Task: estimate the SevenNet-0 (machine-learned potential) result for ordered CdS0.5Se0.5 [Cccm].
Answer: volume 22 Å³ per atom

Task: estimate the GAM result for LaMoN3 [P2_1/m] ((001) biaxial strain, ε = +2%).
Answer: volume 18 Å³ per atom

Q: What does OFR2 give for InAl2NSb2 [Cm]?
A: The calculated band gap is 0.0 eV.

Q: What does r2SCAN+rVV10 give for OsS2Br12 [C2/m] (P = 1 GPa)?
A: The volume is 29 Å³ per atom.

Task: estimate the DFT-PBEsol result for RbCoBiCl6 [P312] (spins alternating (10-11) planes).
Answer: largest spin moment on one atom 2.441 μB and energy relative to the ferromagnetic start 34.55 meV per Co atom

Task: estimate the OFR2 result for Mo2Fe3Al [P4/mmm] (remark: doubtful: it includes the strain energy of another functional's geometry).
Answer: formation energy 0.0 eV per atom

Q: What does DFT (r2SCAN) give for Ag2MnSiSSe3 [Cm]?
A: The magnetic moment is 0.6 μB per atom.

Task: estimate the SCAN+rVV10 result for RuAsP [P2/m].
Answer: volume 15 Å³ per atom